Calculated properties

cubic Lu4Ta3Os9 [Pm-3m]
functional: r2SCAN
magnetic moment: 0.06 μ_B/atom

rhombohedral AgPt2O4 [R-3m]
functional: r2SCAN
magnetic moment: 0.00 μ_B/atom

orthorhombic La3SmAl2 [Pmc21]
functional: PBEsol
remark: 4f moments left out
magnetic moment: 0.00 μ_B/atom

rhombohedral Mn4Ni4PtGa [R-3m]
functional: r2SCAN
magnetic moment: 1.92 μ_B/atom

trigonal EuIn2 [P-3m1]
functional: PBE
magnetic moment: 2.40 μ_B/atom

monoclinic BaFeSi [P21/m]
functional: r2SCAN
magnetic moment: 0.00 μ_B/atom

triclinic PNH2Br3 [P1]
functional: r²SCAN+D4
magnetic moment: 0.00 μ_B/atom

trigonal InSnTe [P-3m1]
functional: r²SCAN+rVV10
magnetic moment: 0.00 μ_B/atom